Calculated properties

compound  symmetry  case  theory  calculated Eg (direct) [eV]
Al4PAsSb2  Cm  uniaxial strain ε = +1.5% along [001]  RS-DDH  1.567